AlN(10-10), with one F on each top Al and one H on each top N, recoil ejection of AlF from the surface, kick along the outward normal to the group AlF as a whole, which has 3 Al-N bonds to the surface and whose Al lies 1.56 Å below the highest atom, 0.93 nm² cell at 0 K, one trajectory after a recoil of 14.74 eV by r2SCAN molecular dynamics → normal translational energy of AlF at t = 86.9 fs 0.68 eV, normal translational energy of AlF at t = 116.44 fs 0.68 eV